optB88-vdW//rev-vdW-DF2 predicts that AlFI2* → AlFI* + I* on the Al-terminated Al3Ta(110) surface (remark: the same calculation in rev-vdW-DF2 missed its lab check) has an activation barrier relative to the adsorbed reactant of 0.48 eV and an E_TS − E(gas-phase reactant) of -2.15 eV.

rev-vdW-DF2 predicts that SiCl-covered Rh(111) (surface cell area 1.01 nm²) (remark: at best metastable in rev-vdW-DF2; may be far too high, as forms that rebuild the surface were set aside) has an adsorbate formation energy, averaged over all adsorbates at 10.9/nm², with respect to SiH4(g), HCl(g) and H2(g) of -2.16 eV.

r2SCAN+rVV10//rev-vdW-DF2 gives the reaction NH2N* → NH2* + N* on Cu(111) (remark: not checked against measurements) a reaction energy relative to isolated adsorbed species, without coadsorbate interactions of -0.23 eV.

ωB97M-V//ωB97X-D3(BJ) predicts that gaseous SbO (name: antimony monoxide) has an energy change on structural relaxation of the cation after vertical ionization of -0.06 eV and a ΔE for anion relaxation from the neutral equilibrium structure of -0.08 eV.

HSE06 on r2SCAN geometries predicts that a Zn atom (bonded to 4 O; 3.24 Å from the defect) at an O vacancy (charge +2; the missing O was bonded to 2 In, 1 Ga and 1 Zn; nearest metals In at 2.3 Å, Zn at 2.4 Å, In at 2.4 Å, Ga at 2.7 Å and Zn at 3.2 Å) in amorphous InGaZnO4 (cooled at 3 K/ps) (remark: such values missed their lab check; a learned potential made the glass) has a ⁶⁷Zn NMR quadrupolar coupling parameter C_Q of 15.1 MHz.

transition-state theory on optB88-vdW//r2SCAN+rVV10 predicts that the reaction O-H* + HfCp(NMe2)3 → O-Hf(NMe2)3* + CpH (HfCp(NMe2)3 = (cyclopentadienyl)tris(dimethylamido)hafnium) on (0001) surface of β-Si3N4 with 6.0 OH and 6.0 NH groups per square nanometre (surface cell area 1.50 nm², p = 10 Pa) (remark: r2SCAN+rVV10 missed its lab check on sticking probabilities; an approximate top, which may be no true saddle; the slab has a lower form; with estimated vibrations) has a log10 of the net rate per site in s⁻¹ at 150 °C, for this reaction in the absence of competing ones of -5.4, a log10 of the net rate per site in s⁻¹ at 250 °C, for this reaction in the absence of competing ones of -5.2, a log10 of the net rate per site in s⁻¹ at 350 °C, for this reaction in the absence of competing ones of -5.0 and a log10 of the net rate per site in s⁻¹ at 450 °C, for this reaction in the absence of competing ones of -4.9.

scalar-relativistic ωB97M-V gives the K + Ga system (two neutral atoms in free space) (lowest potential curve found, separated-atom asymptote set to zero) (remark: not checked against measurements) an interaction potential at an internuclear distance of 1.8 Å of 5.412 eV, an interaction potential at an internuclear distance of 2 Å of 2.764 eV, an interaction potential at an internuclear distance of 2.2 Å of 1.302 eV, an interaction potential at an internuclear distance of 2.4 Å of 0.508 eV, an interaction potential at an internuclear distance of 2.6 Å of 0.116 eV and an interaction potential at an internuclear distance of 2.8 Å of -0.211 eV.

B2GP-PLYP-D3(BJ)//ωB97X-D3(BJ) gives the electron-induced loss of a singly charged fluorine cation from gas-phase PO2F leaving neutral PO2 and 2 free electrons (remark: not checked against measurements) a thermodynamic energy threshold E_thr at 0 K of 22.41 eV.

LC-ωPBE-D3(BJ)/SMD//B3LYP-D4 gives Si–O bond cleavage in Si(OSiH3)2(OCH3)-OSiH3 (a cluster model of SiO2) by HF in aqueous solution (associative pathway, 3 additional explicit waters, etchant concentration 1 mol/L) (remark: this method missed its lab check) a free energy of activation ΔG_act (25 °C, max. rise from reactants or any prior minimum) of 69.9 kJ/mol and a log10 k (Eyring, per bond, k in s⁻¹, 25 °C, 1 M etchant) of 0.5.

RPA@PBEsol//r2SCAN+rVV10 gives acetic acid adsorbed on bare anatase TiO2(101) (molecular adsorption, coverage 0.86 nm⁻²) an energy of adsorption, negative when adsorption is favorable of -1.08 eV.

ωB97M-V//ωB97X-D3(BJ) predicts that the gas-phase dissociation MoO2EtCl⁻ → MoO2Et + Cl⁻ (remark: not checked against measurements) has a dissociation energy at 0 K of 2.91 eV.

rev-vdW-DF2 gives the Sc_Ru defect 4.3 Å beneath the Al-terminated (100) surface of RuAl (remark: this method missed its lab check on pure metals) a reaction energy ΔE for host + Sc(s) → Sc-substituted host + Ru(s) of 0.17 eV.